Simulation summary

Within r²SCAN+rVV10, the reaction Si-N + HCl → Si-Cl + H-N of one molecule with one Si-N bond in H-containing amorphous SiOCN (11 at.% H, simulated as Si40O40N18C10H14) (site-averaged over 3 representative bonds) (remark: barely checked against measurements; the glass is a bond-switching model; probably about 0.2 eV too low, to judge by coupled cluster on molecules; many such bonds gave no path; at some sites the attacked bond doesn't fully break) is found to have a transition state energy E_TS (referenced to the free gas and pristine glass) of 1.41 eV and a transition-state energy above the molecule's lowest state beside the bond of 1.44 eV.
Within r²SCAN (VASP), P-site Sb at the (111) ISF in GaP (F-43m) (in the q = 0 charge state) is found to have a relaxation volume at a bulk-like site far from the fault plane of 14.3 Å^3.
a shorted PbTiO3-based FeCAP (P4mm phase, (001) orientation) with Ir(001) electrodes (17 cation planes thick, ending in TiO2, fcc Ir strained to fit the film, abrupt single-domain model, planes counted from the interface that the polarization points away from) was studied in r²SCAN+rVV10 (remark: not checked against measurements), where its layer-resolved density of states at E_F for cation layer 1 equals 0.10 per eV per cation, its layer-resolved density of states at E_F for cation layer 2 equals 0.0064 per eV per cation, its layer-resolved density of states at E_F for cation layer 3 equals 0.0030 per eV per cation, its layer-resolved density of states at E_F for cation layer 4 equals 0.00023 per eV per cation, its layer-resolved density of states at E_F for cation layer 5 equals 0.00012 per eV per cation and its layer-resolved density of states at E_F for cation layer 6 equals 4e-05 per eV per cation.
An O atom (bonded to 3 In and 1 Ga; 3.14 Å from the defect) at an O vacancy holding one H (charge -1; as H on metal; the missing O was bonded to 1 In, 1 Ga and 1 Zn; nearest metals Zn at 1.5 Å, Ga at 1.9 Å, In at 2.2 Å, Zn at 2.7 Å and In at 3.1 Å) in amorphous InGaZnO4 of low density (5.24 g/cm³) was studied in r2SCAN meta-GGA (remark: not checked against measurements; a learned potential made the glass; metals trap two of the electrons, and in HSE06 such forms are almost never as stable as charge +1; without the cell's charged background, about 0.2 eV higher per unit of positive charge; with the core hole its sign may differ), where its initial-state O 1s core-level binding energy shift relative to the O average in the defect-free film equals -0.04 eV and its ΔE_B(O 1s, initial state) with respect to the same site in the defect-free cell equals -0.39 eV.
GaN (P63mc) (hexagonal wurtzite, shear plane (11-20), shear direction [0001], cell otherwise free to deform) was studied in DFT (PBEsol) (remark: past the first instability in r2SCAN), where its true shear stress at a shear strain of 35% equals 26.1 GPa and its true shear stress at a shear strain of 38.5% equals 25.1 GPa.
Within r2SCAN meta-GGA, substitutional C solute on the N site at the (0001) growth fault (I1) in InN (P63mc) (in the q = -1 charge state) (remark: not checked against measurements) is found to have a dopant segregation energy at the site closest to the fault plane, taken from the side of the polar fault with the lower dopant energy, negative values meaning segregation is favored of -0.013 eV.
Within rev-vdW-DF2, adsorbed AlH(CH3)2Br on Al/Sc-terminated Al3Sc(111) (remark: this method missed its lab check; some starts fell apart, so it may be short-lived) is found to have a reaction energy to form it from solid aluminum and gaseous HBr, CH4 and H2 of -1.51 eV.
Within ωB97M-V//ωB97X-D3(BJ), gaseous AsBr2 (name: arsenic dibromide) is found to have a cation energy change on optimisation from the neutral molecule's geometry of -0.14 eV.
Within r²SCAN-D4//ωB97X-D3(BJ), the gas-phase dissociative electron attachment e⁻ + CF3CHFCHF2 → CHF2CFCF3⁻ + H (parent molecule: 1,1,1,2,3,3-hexafluoropropane) (remark: not checked against measurements) is found to have a thermodynamic energy threshold E_thr at 0 K of 1.89 eV.
Within HSE06 on r²SCAN geometries, an ordered alloy with cadmium at a site fraction x = 1/8 on the aluminum sublattice of AlN (P63mc) (wurtzite phase, neutral Al7CdN8 cell with P3m1 symmetry, sheared on the (10-10) plane in the [-12-10] direction, all other stresses relaxed to zero) (remark: not checked against measurements; earlier instabilities weren't tested) is found to have an estimated ideal shear strength (ISS) at the peak strain from r2SCAN of 15.6 GPa.
Ge (Fd-3m) (under uniaxial tension along [110], all other stress components relaxed) was studied in DFT (PBEsol), where its true tensile stress σ at ε = 15% equals 10.6 GPa, its true tensile stress σ at ε = 17.5% equals 10.9 GPa and its true tensile stress σ at ε = 20% equals 10.6 GPa.
An interstitial tantalum atom (Ta_i) in Si was studied in r²SCAN with HSE06 band edges (remark: a lower state may be missing; a charge may not be stable), where its 0–0 transition energy for electron capture starting from charge state +1 equals 0.58 eV, its reorganisation energy λ for electron capture by a centre of charge +1 equals 0.10 eV, its average phonon energy ⟨ħω⟩ for electron trapping at a defect of charge +1 equals 32 meV, its lower bound on the HR factor for electron capture at charge +1 equals 3.1, its configuration-coordinate crossing-point barrier for electron capture by the +1 charge state equals 0.56 eV and its full width at half maximum of the emission band at 300 K for electron capture at charge +1 equals 0.18 eV.